{"compound": "ordered Ba0.5Sr0.5TiO3", "space_group": "#123", "method": "r2SCAN+U", "formation energy [eV/atom]": -3.4}